Simulation summary

## ZnSnAsSb (010) (space group Cc, monoclinic), 8.6 Å film
HSE06 results
VBM depth below vacuum: 5.10 eV

## BaAlBO3F2 (space group P63/m), neutral B vacancy, 48-atom cell, from the pure elements
r²SCAN+rVV10 results
E_f: 12.04 eV